## zirconium diselenide/MoSTe van der Waals heterostructure
HSE06 with r²SCAN's spin-orbit shift results
remark: unreliable, as it has next to no gap
theoretical lower sheet's gap: 1.49 eV
theoretical upper sheet's gap: 1.08 eV

## calcium hydroxide/tin diselenide van der Waals heterostructure
HSE06 with r²SCAN's spin-orbit shift results
theoretical lower sheet's gap: 1.45 eV
theoretical upper sheet's gap: 5.13 eV

## arsenene on BiI3
HSE06 with r²SCAN's spin-orbit shift results
theoretical lower sheet's gap: 2.16 eV
theoretical upper sheet's gap: 2.12 eV

## bismuth oxyiodide/lead iodide van der Waals heterostructure
HSE06 with r²SCAN's spin-orbit shift results
theoretical lower sheet's gap: 2.54 eV
theoretical upper sheet's gap: 2.01 eV

## CaFI on GeSe
HSE06 with r²SCAN's spin-orbit shift results
theoretical lower sheet's gap: 1.82 eV
theoretical upper sheet's gap: 5.25 eV

## TiNBr on WSi2N4
HSE06 with r²SCAN's spin-orbit shift results
remark: unreliable, as it has next to no gap
theoretical lower sheet's gap: 2.73 eV
theoretical upper sheet's gap: 1.60 eV

## WSeTe/cadmium iodide van der Waals heterostructure
HSE06 with r²SCAN's spin-orbit shift results
theoretical lower sheet's gap: 3.12 eV
theoretical upper sheet's gap: 1.49 eV

## lead(II) oxide/In2Se3-tet van der Waals heterostructure
HSE06 with r²SCAN's spin-orbit shift results
theoretical lower sheet's gap: 1.50 eV
theoretical upper sheet's gap: 3.56 eV

## InOBr on SbI3
HSE06 with r²SCAN's spin-orbit shift results
theoretical lower sheet's gap: 2.42 eV
theoretical upper sheet's gap: 3.65 eV

## Mo0.25W0.75Se2/zirconium nitride iodide van der Waals heterostructure
HSE06 with r²SCAN's spin-orbit shift results
theoretical lower sheet's gap: 1.17 eV
theoretical upper sheet's gap: 1.74 eV

## BN on PtSeTe
HSE06 with r²SCAN's spin-orbit shift results
theoretical lower sheet's gap: 1.13 eV
theoretical upper sheet's gap: 5.65 eV

## CaFI/In2Se3-oct van der Waals heterostructure
HSE06 with r²SCAN's spin-orbit shift results
theoretical lower sheet's gap: 1.50 eV
theoretical upper sheet's gap: 5.25 eV

## antimony telluride/In2Se3-down van der Waals heterostructure
HSE06 with r²SCAN's spin-orbit shift results
theoretical lower sheet's gap: 1.50 eV
theoretical upper sheet's gap: 0.718 eV

## BN on WSSe
HSE06 with r²SCAN's spin-orbit shift results
theoretical lower sheet's gap: 1.90 eV
theoretical upper sheet's gap: 5.65 eV

## WSi2N4 on SbI3
HSE06 with r²SCAN's spin-orbit shift results
theoretical lower sheet's gap: 2.42 eV
theoretical upper sheet's gap: 2.73 eV

## calcium iodide/tin disulfide van der Waals heterostructure
HSE06 with r²SCAN's spin-orbit shift results
theoretical lower sheet's gap: 2.46 eV
theoretical upper sheet's gap: 4.65 eV

## WTeS/zirconium diselenide van der Waals heterostructure
HSE06 with r²SCAN's spin-orbit shift results
theoretical lower sheet's gap: 1.08 eV
theoretical upper sheet's gap: 1.65 eV

## MoSeTe/Mo0.25W0.75Se2 van der Waals heterostructure
HSE06 with r²SCAN's spin-orbit shift results
theoretical lower sheet's gap: 1.74 eV
theoretical upper sheet's gap: 1.59 eV

## WTeSe/tungsten diselenide van der Waals heterostructure
HSE06 with r²SCAN's spin-orbit shift results
theoretical lower sheet's gap: 1.72 eV
theoretical upper sheet's gap: 1.49 eV

## ZnPS3/tungsten diselenide van der Waals heterostructure
HSE06 with r²SCAN's spin-orbit shift results
theoretical lower sheet's gap: 1.72 eV
theoretical upper sheet's gap: 3.43 eV

## germanium diiodide/lead iodide van der Waals heterostructure
HSE06 with r²SCAN's spin-orbit shift results
theoretical lower sheet's gap: 2.54 eV
theoretical upper sheet's gap: 2.66 eV

## hafnium nitride chloride/zirconium nitride iodide van der Waals heterostructure
HSE06 with r²SCAN's spin-orbit shift results
theoretical lower sheet's gap: 1.17 eV
theoretical upper sheet's gap: 3.37 eV

## lanthanum oxybromide/platinum diselenide van der Waals heterostructure
HSE06 with r²SCAN's spin-orbit shift results
theoretical lower sheet's gap: 1.74 eV
theoretical upper sheet's gap: 5.54 eV

## PbFI/gallium selenide van der Waals heterostructure
HSE06 with r²SCAN's spin-orbit shift results
theoretical lower sheet's gap: 2.98 eV
theoretical upper sheet's gap: 2.77 eV